DFT results

Q: What does r2SCAN give for ZrZn8 [I4/mmm]?
A: The interband ε2 (0.5 eV) is 54, the interband ε2 (0.75 eV) is 35, the interband ε2 (1 eV) is 37, the interband ε2 (1.25 eV) is 47, the interband ε2 (1.5 eV) is 37 and the interband ε2 (2 eV) is 29.

Task: estimate the r2SCAN result for La2Pt2Al [C2/c].
Answer: nearest neighbours (Pt–Al) 2.64 Å and nearest neighbours (La–Pt) 3.07 Å

Q: What does r2SCAN+U shifted to the HSE06 gap give for La4Ni3O8 [I4/mmm]?
A: The refractive index at 589 nm (across c) is 2.54 and the refractive index at 589 nm (along c) is 0.01.

Q: What does r2SCAN give for V2Mo3 [R-3m]?
A: The electrons per atom (filled shells, V 3d) is 3.8, the band centre from the Fermi level (filled shells, V 3d) is -1.73 eV, the electrons per atom (filled shells, Mo 4d) is 5.3 and the band centre from the Fermi level (filled shells, Mo 4d) is -2.43 eV.

Q: What does r2SCAN give for RhPd2Pt6 [C2/m]?
A: The elastic constant (C11) is 364 GPa, the elastic constant (C12) is 186 GPa, the elastic constant (C13) is 168 GPa, the elastic constant (C22) is 357 GPa, the elastic constant (C23) is 171 GPa and the elastic constant (C33) is 364 GPa.

Task: estimate the r2SCAN+U shifted to the HSE06 gap result for K3CrF6 [Fm-3m].
Answer: refractive index at long wavelengths 1.42, electronic permittivity 2.03, refractive index at 589 nm 1.43, Abbe number 86, onset of direct absorption at 1 per μm 8.92 eV and calculated onset above band gap 2.86 eV

Task: estimate the r2SCAN result for V3Mo2Pd [P4/mmm].
Answer: mean Bader charge (V) 0.78 e, mean Bader charge (Mo) -0.62 e and mean Bader charge (Pd) -1.10 e

Task: estimate the r2SCAN+rVV10 result for C18H15Br2NO2 [Pc].
Answer: electron density of states mass 6.2 m_e, effective density of conduction states at 300 K 3.9e+20 per cm³, distance to the next conduction band 0.00 eV, hole mass 23 m_e, hole density of states mass 11 m_e and effective density of valence states at 300 K 8.8e+20 per cm³

Q: What does r2SCAN give for Si [I-43m]?
A: The calculated band gap is 1.50 eV.
As measured, Si (cubic, Fd-3m) has a band gap of 1.12 eV (298 K).

Task: estimate the r2SCAN result for Ni5GeB2 [I4/mcm].
Answer: reflectance (450 nm) 42 %, reflectance (550 nm) 55 %, reflectance (633 nm) 58 % and reflectance (650 nm) 59 %

Q: What does HSE06 give for C28H22Cl4N2Pt [P-1]?
A: The calculated least direct gap is 2.59 eV, the calculated band gap with spin-orbit coupling is 2.64 eV and the calculated least direct gap with spin-orbit coupling is 2.64 eV.

Q: What does r2SCAN give for Pd8SnAs2 [C2/m]?
A: The nearest neighbours (Pd–As) is 2.42 Å and the nearest neighbours (Pd–Sn) is 2.70 Å.

Q: What does r2SCAN+rVV10 give for Rb3OBr [Pm-3m]?
A: The energy above hull is 24 meV/atom, the cohesive energy is 2.82 eV/atom and the density is 3.66 g/cm³.

Task: estimate the r2SCAN result for LiPO3 [P21/c].
Answer: mean Bader charge (Li) 0.91 e, mean Bader charge (P) 3.87 e and mean Bader charge (O) -1.60 e

Task: estimate the r2SCAN result for Ra2CdPoO6 [Fm-3m].
Answer: volume 16.1 Å³/atom

Task: estimate the r2SCAN result for Sr2ZrO4 [Pbam].
Answer: electron mass (along c) 0.50 m_e, electron mass (along a) 0.95 m_e and electron mass (along b) 1.3 m_e